{"compound": "atomic N coadsorbed with 10.7 preadsorbed CO per nm² on Mo(110)", "system": "1.12 nm² of surface per periodic cell", "method": "rev-vdW-DF2", "shortest interfacial N–Mo bond, adsorbate N to surface Mo [Å]": 1.95}